First-principles data

[PBEsol] triclinic Ga2Al2N3As (P1): density of states within about 0.4 eV of the Fermi energy = 0.060 states/eV per atom
[r²SCAN] trigonal FeCo11Ni3Cu3 (P3), far configuration: closest separation of the Fe atom pair = 4.761 Å